Computed values

Formula, Symmetry, Case, Method, Density of states N(E) averaged over approximately EF ± 0.2 eV [states/eV per atom], Spin polarization near EF [%], Largest local magnetic moment (spin contribution) [μB]
Mn2IrAl, F-43m, "(110) surface, 8.3 Å film", r²SCAN+rVV10, 0.403, 5.44, 4.187